Computed values

formula; system; method; result
OH-covered SiO2 (101) surface (α-cristobalite model) with 4.9 (Si-O)3Si-OH groups per nm²; etch step (*O)3Si(OH) + H2O(g) + H2O(g) → (*O)2Si(OH)2 + *OH + H2O(g) (H2O breaking the Si-O back bond, with a second H2O as the proton's relay), surface area of 1.63 nm² per cell; r2SCAN+rVV10; "new Si–O bond length in the product 1.64 Å; new O–H bond length in the product 0.97 Å"
hydroxylated α-Al2O3 substrate, (0001) face, bridging OH site density 15.3 nm⁻²; reaction O-H* + SiMe2(NMe2)2 → O-SiMe2(NMe2)* + HNMe2 (first ligand exchange), A = 1.37 nm² per surface cell; r2SCAN+rVV10; length of the newly formed Si-O bond in the product 1.64 Å